First-principles data

## orthorhombic CsPbCl3 (Pnma)
r2SCAN+rVV10 and r2SCAN results
strongest IR peak position: 111 1/cm
highest infrared intensity among the vibrational modes: 289 km/mol
combined IR intensity of all vibrational modes: 1308 km/mol
highest polar LO phonon frequency: 221 1/cm

## tetragonal AgCuAl2Te4 (I-42m)
r2SCAN+rVV10 and r2SCAN results
strongest IR peak position: 276 1/cm
highest infrared intensity among the vibrational modes: 1197 km/mol
combined IR intensity of all vibrational modes: 1639 km/mol
highest polar LO phonon frequency: 356 1/cm

## tetragonal Rb2HgO2 (I4/mmm)
r2SCAN meta-GGA results
strongest IR peak position: 616 1/cm
highest infrared intensity among the vibrational modes: 775 km/mol
combined IR intensity of all vibrational modes: 1263 km/mol
highest polar LO phonon frequency: 689 1/cm

## orthorhombic ZnAs
r2SCAN meta-GGA results
strongest IR peak position: 224 1/cm
highest infrared intensity among the vibrational modes: 103 km/mol
combined IR intensity of all vibrational modes: 395 km/mol
highest polar LO phonon frequency: 244 1/cm

## tetragonal garnet CaGeO3
r2SCAN meta-GGA results
strongest IR peak position: 647 1/cm
highest infrared intensity among the vibrational modes: 477 km/mol
combined IR intensity of all vibrational modes: 3279 km/mol
highest polar LO phonon frequency: 819 1/cm

## monoclinic Mg2Ti3O8 (C2/m)
r2SCAN meta-GGA results
strongest IR peak position: 200 1/cm
highest infrared intensity among the vibrational modes: 3301 km/mol
combined IR intensity of all vibrational modes: 16645 km/mol
highest polar LO phonon frequency: 773 1/cm

## Ca2MgP2 (Cmc21)
r2SCAN meta-GGA results
strongest IR peak position: 225 1/cm
highest infrared intensity among the vibrational modes: 591 km/mol
combined IR intensity of all vibrational modes: 2843 km/mol
highest polar LO phonon frequency: 407 1/cm

## tetragonal Mg3CdTe4 (P-4m2)
r2SCAN+rVV10 and r2SCAN results
strongest IR peak position: 245 1/cm
highest infrared intensity among the vibrational modes: 714 km/mol
combined IR intensity of all vibrational modes: 1804 km/mol
highest polar LO phonon frequency: 288 1/cm